Q: What does HISS+SOC give for an orthorhombic Hg2 In1 Rb1 Te4(010) slab [I222, orthorhombic] (8.8 Å thick)?
A: The electron affinity (EA) is 3.4 eV.

Task: estimate the HSE06 result for the (010) surface of Cs3IrF6 [C2/m] (12.8 Å film).
Answer: surface formation energy 0.2 J m⁻²

Q: What does PET-OMat-S (machine-learned potential) give for tetragonal Mn1 Rh4 Ti5 [P4/mmm, tetragonal]?
A: The ΔE_f is -0.7 eV per atom.

Q: What does HISS give for an orthorhombic Hf1 Nb1 O8 Ti2(010) slab [Cmmm, orthorhombic] (10.0 Å thick)?
A: The magnetic moment per atom is 0.1 μB per atom.

Q: What does r2SCAN give for triclinic Al2 Hg1 Se2 Te2 [P1, triclinic]?
A: The ΔE_f is -0.6 eV per atom.

Q: What does r2SCAN+D3(BJ) give for cubic Ca1 O6 Ru1 Sr2 [Fm3̄m, cubic] (remark: not the ground state)?
A: The ΔE_f is -2.4 eV per atom.

Task: estimate the OFR2 result for hexagonal Bi1 C3 Ti4 [P6₃/mmc, hexagonal].
Answer: density of states within about 0.4 eV of the Fermi energy 0.492 states/eV per atom

Task: estimate the r2SCAN result for a monoclinic La1 O6 Sc1 Y2(010) slab [Cm, monoclinic] (3.7 Å thick).
Answer: electron affinity (EA) 1.2 eV

Task: estimate the HSE06 result for the Ti(Hf) defect in orthorhombic Bi1 Cu1 Hf1 S4 [Imma, orthorhombic] (1 in every 4 substituted).
Answer: calculated largest energy gap near the Fermi level 0.910 eV and calculated ε(lowest unoccupied) − ε(highest occupied) 0.910 eV

Task: estimate the r2SCAN result for the Fe(Cr) defect in tetragonal Al1 Cr1 Mn1 [I4mm, tetragonal] (1 in every 9 substituted).
Answer: unit-cell parameter a 2.832 angstrom, c-axis lattice parameter 8.747 angstrom, average distance from the dopant site to its 13 nearest neighbors 2.591 angstrom and atomic volume change ΔΩ/Ω_0 -0.711 %

Task: estimate the r2SCAN result for the As(S) defect (site 5 of 6) in trigonal Cd2 Hg3 S6 Zn1 [P3m1, trigonal] (1 in every 24 substituted).
Answer: unit-cell parameter a 4.104 angstrom, c-axis lattice parameter 20.41 angstrom, average distance from the dopant site to its 4 nearest neighbors 2.566 angstrom and atomic volume change ΔΩ/Ω_0 0.347 %

Q: What does r2SCAN give for a rhombohedral Mo2 Ta1 W2(101̄1) slab [R3̄m, rhombohedral] (11.2 Å thick)?
A: The work function φ is 3.7 eV.

Task: estimate the HSE06 result for Ba2FeTaO6 [P4/mmm] (remark: not the ground state).
Answer: density of states within about 0.4 eV of the Fermi energy 0.002 states/eV per atom and highest spin magnetic moment among all atomic sites 4.180 μB

Q: What does PET-MAD-S 1.6 (machine-learned potential) give for monoclinic Ca2 Cu9 Sr1 [C2/m, monoclinic]?
A: The lowest zone-center optical phonon frequency (negative if imaginary) is 77.66 cm⁻¹.

Task: estimate the PET-OMAD-S (machine-learned potential) result for the Pt(Pd) defect in cubic Cu4 Pd1 Ta1 [F4̄3m, cubic] (1 in every 4 substituted).
Answer: energy of substitution -0.5 eV

Q: What does LDA give for a (110) film of ZrRhCuIn (about 9 Å thick, with Ag for the outermost Cu)?
A: The work function φ is 4.1 eV.